First-principles data

Compound, Space group, Case, Functional, Remark, Result
SnGeSi, Imm2, -, CHGNet 0.3.0 (machine-learned potential), doubtful: it relaxed to a cell whose proportions differ from the given one's by over 8%, cell volume per atom 26.4 Å^3/atom
10H-silicon carbide, P3m1, +3.6% biaxial strain in the (0001) plane, DFT-PBEsol, -, lattice strain Δd/d_0 of the (0001) planes -0.711 %